{"compound": "La3BiO7", "space_group": "No. 63", "system": "(011) face, terminated by O over 2 O", "method": "r2SCAN meta-GGA", "outer atoms move out from slab middle (O) [Å]": -0.10}